DFT results

At the transition-state theory on HSE06-D3(BJ)//r2SCAN+rVV10 with a CCSD(T) cluster correction level, the reaction PH3(g) → PH2* + H* (dissociative adsorption) at the two atoms of one dimer (bare Si and bare Si) on Si(001)-(2×1):H surface, apart from the reacting sites (2.36 nm² cell) (remark: r2SCAN+rVV10 missed its lab check on barriers) shows a log10 of the number of barrier crossings per second per free site from the gas at 1 Torr, 400 °C of 3.9, a log10 of the number of barrier crossings per second per free site from the gas at 1 Torr, 600 °C of 3.6, a log10 of the number of barrier crossings per second per free site from the gas at 1 Torr, 800 °C of 3.4, a log10 of the number of barrier crossings per second per free site from the gas at 1 Torr, 1000 °C of 3.3, a log10 k (s⁻¹) for barrier crossing from the adsorbed state, 400 °C of 7.3 and a log10 k (s⁻¹) for barrier crossing from the adsorbed state, 600 °C of 8.5.

At the transition-state theory on r2SCAN+rVV10 level, the etch step (*O)2SiF2 + HF(g) → (*O)SiF3 + *OH (HF breaking the Si-O back bond; once the site has reacted with 1 HF) on amorphous SiO2 surface bearing 1.4 free OH groups per square nanometer (at the Si that starts bonded to F at 1.58, F at 1.58, O at 1.59 and O at 1.60 Å, whose 1.60 Å bond breaks, 1.45 nm² cell) (remark: this method missed its lab check on barriers; one patch of a glass that a learned potential made; one site of one small amorphous model; the surface is metastable, as it has a lower form) shows a decadic logarithm of the barrier-crossing frequency per vacant site in s⁻¹ from the gas at 1 Torr and 25 °C of -4.7, a decadic logarithm of the barrier-crossing frequency per vacant site in s⁻¹ from the gas at 1 Torr and 250 °C of -1.7, a decadic logarithm of the barrier-crossing frequency per vacant site in s⁻¹ from the gas at 1 Torr and 600 °C of 0.0, a log₁₀ of the surface reaction rate constant k (s⁻¹) from the adsorbed state at 25 °C of -2.9, a log₁₀ of the surface reaction rate constant k (s⁻¹) from the adsorbed state at 250 °C of 3.5 and a log₁₀ of the surface reaction rate constant k (s⁻¹) from the adsorbed state at 600 °C of 6.9.

According to transition-state theory on HSE06-D3(BJ)//r2SCAN+rVV10, the etch step (*Ge)(*GeH)(*Si)SiH + H2O(g) → (*Ge)(*GeH)SiH(OH) + *SiH (H2O breaking the Si-Si back bond) on (2×1) Si0.5Ge0.5(100) with one hydrogen atom chemisorbed on each atom of the surface dimers (at the Si that starts bonded to H at 1.49, Si at 2.36, Ge at 2.40 and Ge at 2.45 Å, whose 2.36 Å bond breaks, 1.22 nm² cell) (remark: r2SCAN+rVV10 missed its lab check on barriers; one random arrangement of the alloy) has a decadic logarithm of the barrier-crossing frequency per vacant site in s⁻¹ from the gas at 1 Torr and 25 °C of -19.9, a decadic logarithm of the barrier-crossing frequency per vacant site in s⁻¹ from the gas at 1 Torr and 250 °C of -10.4, a decadic logarithm of the barrier-crossing frequency per vacant site in s⁻¹ from the gas at 1 Torr and 600 °C of -5.2, a log₁₀ of the surface reaction rate constant k (s⁻¹) from the adsorbed state at 25 °C of -14.0 and a log₁₀ of the surface reaction rate constant k (s⁻¹) from the adsorbed state at 250 °C of -3.3.

According to transition-state theory on HSE06-D3(BJ)//r2SCAN+rVV10, the reaction Ge2H6(g) → GeH3* + GeH3* (dissociative adsorption) at the two atoms of one dimer (bare Ge and bare Ge) on Ge(001)-(2×1):H surface, apart from the reacting sites (2.56 nm² cell) (remark: r2SCAN+rVV10 missed its lab check on barriers) has a log10 of the number of barrier crossings per second per free site from the gas at 1 Torr, 300 °C of -0.6, a log10 of the number of barrier crossings per second per free site from the gas at 1 Torr, 400 °C of -0.3, a log10 of the number of barrier crossings per second per free site from the gas at 1 Torr, 500 °C of 0.0, a log10 k (s⁻¹) for barrier crossing from the adsorbed state, 300 °C of 4.5, a log10 k (s⁻¹) for barrier crossing from the adsorbed state, 400 °C of 5.7 and a log10 k (s⁻¹) for barrier crossing from the adsorbed state, 500 °C of 6.6.

According to transition-state theory on r2SCAN+rVV10, the reaction N-SiH2I* + N → N-SiHI* + NH (hydrogen abstraction by a radical; following N-H* + SiH2I2 → N-SiH2I* + HI; the grafted Si is bonded to one NH of the surface) on β-Si3N4(0001) with 6.0 NH2 and 6.0 NH per nm² (1.50 nm² cell) (remark: not checked against measurements) has a log10 of the number of barrier crossings per second per free site from the gas at 1 Torr and 100 °C of 2.4, a log10 of the number of barrier crossings per second per free site from the gas at 1 Torr and 200 °C of 2.9, a log10 of the number of barrier crossings per second per free site from the gas at 1 Torr and 300 °C of 3.2 and a log10 of the number of barrier crossings per second per free site from the gas at 1 Torr and 400 °C of 3.5.